DFT results

Zn$_2$Hg$_2$STe$_3$ (0 1 0) surface (space group Cm), 10.8 Å slab; r2SCAN-L; CBM depth below vacuum: 4.19 eV
dibarium silicide (Ba$_2$Si) (space group Pnma), (0 1 0)-oriented surface, 7.9 Å slab; HSEsol; CBM depth below vacuum: 2.07 eV